Calculations on Er_Ga in Ga7AlAs8 (F-43m, #216) (site 24g of an ordered alloy, 4 As neighbours, ⟨d⟩ = 2.46 Å) with r2SCAN yield a Bader charge of the Er atom (defect charge 0) of 1.70 e.

With r²SCAN+rVV10, we obtain for Er replacing Pb in B1 PbSe a Bader charge of the Er atom (defect charge +1) of 1.89 e.